Computed values

Cu2CoBr4 [I-42m], (101) surface, 14.8 Å film / r²SCAN / valence band maximum below the vacuum level: 5.7 eV
orthorhombic CaAl₂Se₄ [Cccm], neutral native Al interstitial, 28 atoms/cell / HSE (remark: doubtful: the run may have ended in a false, metastable or unconverged electronic or spin state) / calculated largest eigenvalue gap in the neighborhood of the Fermi level: 2.375 eV / total spin moment m_s of the cell: 0.000 μ_B / largest local magnetic moment (spin contribution): 0.000 μ_B
tetragonal Sc₄Ge₂O [I4/mmm], (100)-oriented surface, slab thickness = 10.3 Å / HSE / electronic DOS in a window of about ±0.2 eV centered on the Fermi energy: 0.642 states/eV per atom
cubic V₄AlSe₈ [F-43m], (001)-oriented surface, slab thickness = 5.0 Å / HSE (remark: doubtful: the cells may be in different spin or electronic states, so their differences needn't come from the stated change) / valence band maximum below the vacuum level: 6.2 eV
monoclinic Cs₂Cd₂OSe₂ [C2/m], (010)-oriented surface, slab thickness = 10.8 Å / GGA-PBEsol / EA: 2.9 eV
orthorhombic Sc₄InAlN₆ [Pmm2] / GGA-PBEsol / calculated largest eigenvalue gap in the neighborhood of the Fermi level: 0.583 eV / calculated energy gap between occupied and unoccupied states: 0.583 eV
Zr2CrZn [P4/mmm], (110) surface, 9.2 Å film / GGA-PBEsol / surface energy σ: 1.9 J/m2
HgBiAs, (11-20) film, about 8 Å thick, with Cd for the outermost Hg / HSE / calculated energy band gap: 0.4 eV
monoclinic ordered InP₀.₅As₀.₅ [Cc], neutral In vacancy defect (site 2 of 4), relative to the pure elements, supercell of 32 atoms / PET-OMAD-S (machine-learned potential) / defect formation enthalpy ΔH_f: 3.8 eV
tetragonal Cs₂PdI₂Cl₄ [I4/mmm], (100)-oriented surface, slab thickness = 12.1 Å / HSE / valence band maximum below the vacuum level: 7.1 eV
GaAsO4 [C2221], (110) surface, 5.0 Å film / GGA-PBEsol / calculated energy band gap: 3.6 eV
Nb₂GaC MAX phase, (11-20)-oriented surface, slab thickness = 7.8 Å / rev-vdW-DF2 (remark: doubtful: it includes the strain energy of another functional's geometry) / surface energy σ: 2.8 J/m2
monoclinic ordered In₀.₆Ga₀.₄Te [C2/m], Sb substituting for In (site 1 of 2), 11.1% Sb substitution / r²SCAN / electronic DOS in a window of about ±0.4 eV centered on the Fermi energy: 0.397 states/eV per atom
orthorhombic RbLi₂F₃ [Immm], (100)-oriented surface, slab thickness = 3.8 Å / GGA-PBEsol / surface energy σ: 0.4 J/m2
BiInSe3 [Pnma], (100) surface, 4.9 Å film / GGA-PBEsol / calculated minimum direct band gap: 0.845 eV
cubic CrAl₇ [Fm-3m], neutral Al vacancy defect (next to 10 Al and 2 Cr), 32 atoms/cell / r²SCAN / electronic DOS in a window of about ±0.4 eV centered on the Fermi energy: 0.391 states/eV per atom / spin polarisation of the electronic states near the Fermi level: 13.08 % / largest local magnetic moment (spin contribution): 3.377 μ_B